At the PBEsol level, the (110) surface of BeFeNiSi (F-43m) (7.6 Å film) (remark: doubtful) shows an average nearest-neighbour interatomic distance of 2.280 Å, a slab thickness between the outermost nuclei of 5.840 Å and a shortest interatomic contact of 2.244 Å.